Simulation summary

Calculations on a C dangling bond (backed by three Si, a C adatom over a second-layer C) with added H near the interface of SiO2 on the polar faces of 4H-SiC (model 2) (0.4 Å into a-SiO2 from interface 1 (a-SiO2 on Si-face (0001) 4H-SiC)) with TASK (remark: one site in one model; a metastable level in HSE06; a lower structure may be missing; the defect moves or rebonds away from this site; the same calculation in HSE06 missed its lab check) yield a transition level above valence band of 4H-SiC (+2/+1) of 1.26 eV.